DFT results

Compound  Space group  Case  Method  Remark  Result
ordered Cd0.1Zn0.9  Amm2  (001) plane strained biaxially by +0.75%  WC  doubtful: the k-mesh, or the interpolation on it, may be too coarse  DOS within ~0.2 eV of EF 0.245 states/eV per atom
TiWS3Se  P3m1  -  LDA (VWN)  doubtful  DOS within ~0.2 eV of EF 0.216 states/eV per atom
Ti3V3GaGe  R3  -  DFT (PBEsol)  -  DOS within ~0.2 eV of EF 1.664 states/eV per atom
Mn4N  P-43m  -  DFT (r2SCAN)  doubtful  DOS within ~0.2 eV of EF 1.184 states/eV per atom
Al2Pt  P4/mmm  -  vdW-DF-C09  -  DOS within ~0.2 eV of EF 0.415 states/eV per atom; mean carrier speed at the Fermi energy 8.121 10⁵ m/s
InPbSi  P63/mmc  at 1 GPa  DFT (r2SCAN)  -  DOS within ~0.2 eV of EF 0.410 states/eV per atom
Ta2VN3  P-6  -2.25% (0001) biaxial strain, out-of-plane dimension fixed  LAK  doubtful  DOS within ~0.2 eV of EF 0.147 states/eV per atom
CoCuSn2  P-6m2  -  DFT (PBEsol)  -  DOS within ~0.2 eV of EF 0.723 states/eV per atom
AgAlTe2  P-3m1  -  DFT (PBEsol)  -  DOS within ~0.2 eV of EF 0.176 states/eV per atom; mean carrier speed at the Fermi energy 4.905 10⁵ m/s
InGaBiCl  P3m1  -  DFT (LDA)  -  DOS within ~0.2 eV of EF 0.334 states/eV per atom
Bi2Pd  I4/mmm  -1.2% uniaxial strain along [110]  LDA (VWN)  -  DOS within ~0.2 eV of EF 0.400 states/eV per atom; mean carrier speed at the Fermi energy 8.948 10⁵ m/s
MnPtNi6  P4/mmm  -  DFT (PBEsol)  -  DOS within ~0.2 eV of EF 1.506 states/eV per atom; spin polarisation near the Fermi level -45.36 %; maximum local spin moment 3.228 μ_B